Calculated properties

With HSE06, we obtain for the manganese–fluorine complex (Mn_Ga–F_i) in GaN (charge 0, spin 3/2, about Cs symmetry, nucleus: Mn with 1 F at 1.82 Å and 4 N at 1.92 to 2.02 Å, part of the defect and with the most spin) (remark: transition-metal guests' couplings missed their lab check; the orbital term is left out, and may be large) a principal ⁵⁵Mn hyperfine value (smallest in size) of -49.9 MHz, a principal ⁵⁵Mn hyperfine value (middle in size) of -90.4 MHz, a principal ⁵⁵Mn hyperfine value (largest in size) of -130 MHz and a core-polarization part of the isotropic ⁵⁵Mn hyperfine coupling of -273 MHz.